Ga7AlP2As6 (space group R3m), Ge substituting for Ga (site 6 of 7), 1 in 21 by PBEsol+D3(BJ) (remark: doubtful: it includes the strain energy of another functional's geometry) => substitutional energy 1.4 eV
delafossite LaCuO2 (space group R-3m), Mo on the Cu site, sublattice concentration 1/8 by HSE => substitutional energy 2.5 eV
Rh10GeAs4 (space group C2/m), Co on the Rh site (site 4 of 5), sublattice concentration 1/30 by HSE => substitutional energy 1.7 eV
Hf3Ge2 (space group P4/mbm), Cd on the Ge site, sublattice concentration 1/12 by SOGGA11 (remark: doubtful: it includes the strain energy of another functional's geometry) => substitutional energy 2.7 eV
Ti3Pt (space group Pm-3n), Ga on the Ti site, sublattice concentration 1/24 by r²SCAN+SOC => substitutional energy -0.1 eV
famatinite-type Cu3SbSe4, Te on the Cu site (site 2 of 2), sublattice concentration 1/12 by r²SCAN => substitutional energy 1.9 eV
Sn5Te6 (space group C2/m), Sb on the Sn site (site 1 of 3), sublattice concentration 1/15 by optB88-vdW (remark: doubtful: it includes the strain energy of another functional's geometry) => substitutional energy 0.3 eV
NiCu5Al2 (space group Fddd), Hg on the Al site, sublattice concentration 1/8 by r²SCAN+SOC (remark: doubtful: it includes the strain energy of another functional's geometry) => substitutional energy 1.6 eV
Ba3Au2Zn2P4 (space group P-3m1), Hg substituting for Zn, 1 in 8 by WC (remark: doubtful: it includes the strain energy of another functional's geometry) => substitutional energy 0.2 eV
α-As2Te3 (space group C2/m), Fe substituting for Te (site 3 of 3), 1 in 18 by SevenNet-0 (machine-learned potential) (remark: doubtful: it includes the strain energy of another functional's geometry) => substitutional energy 1.5 eV
V6WGe (space group Pm-3), Zr on the W site, sublattice concentration 1/4 by HSE => substitutional energy 1.3 eV
W3P (space group C2), As on the P site, sublattice concentration 1/8 by r²SCAN => substitutional energy 1.6 eV
C15 TaV2 (space group Fd-3m), Ga on the vanadium site, sublattice concentration 1/16 by BEEF-vdW (remark: doubtful: it includes the strain energy of another functional's geometry) => substitutional energy -0.7 eV
Nb2AsP (space group Pc), Ti on the Nb site (next to 1 As and 5 P), sublattice concentration 1/16 by HSE (remark: doubtful: it includes the strain energy of another functional's geometry) => substitutional energy 0.2 eV
Sr3Mn2FeO9 (space group P3m1), Sc on the Sr site (site 2 of 3), sublattice concentration 1/9 by GGA-PBEsol => substitutional energy -0.7 eV
M-YTaO4 (space group C2/c), Ru on the Ta site, sublattice concentration 1/4 by PET-OMat-S+D3(BJ) (machine-learned potential) => substitutional energy 7.9 eV
Ag2CuPS4 (space group I-4), Ge on the P site, sublattice concentration 1/4 by PET-MAD-S 1.6 (machine-learned potential) => substitutional energy -0.2 eV
VCo3Si5 (space group I-4m2), Pt substituting for Co (next to 8 Si), 1 in 12 by AM05 (remark: doubtful: it includes the strain energy of another functional's geometry) => substitutional energy -0.1 eV
C15 LaAl2, Cd on the Al site, sublattice concentration 1/32 by r²SCAN => substitutional energy 0.3 eV
Y2Ga2Se (space group R-3m), I on the Se site, sublattice concentration 1/7 by GGA-PBEsol => substitutional energy 1.8 eV
pyrite-type PdSe2, Be on the Pd site, sublattice concentration 1/8 by r²SCAN => substitutional energy 0.4 eV
Sc3Hf2ZrN6 (space group C2/m), Bi on the Sc site (site 2 of 2), sublattice concentration 1/12 by SG4 (remark: doubtful: it includes the strain energy of another functional's geometry) => substitutional energy 7.6 eV
1T'-TaTe2 (space group C2/m), Bi on the Te site (site 3 of 3), sublattice concentration 1/18 by r²SCAN+D3(BJ) => substitutional energy 1.3 eV
Ni6CuIn5 (space group P-6m2), Zn on the In site (site 2 of 4), sublattice concentration 1/15 by r²SCAN => substitutional energy 0.1 eV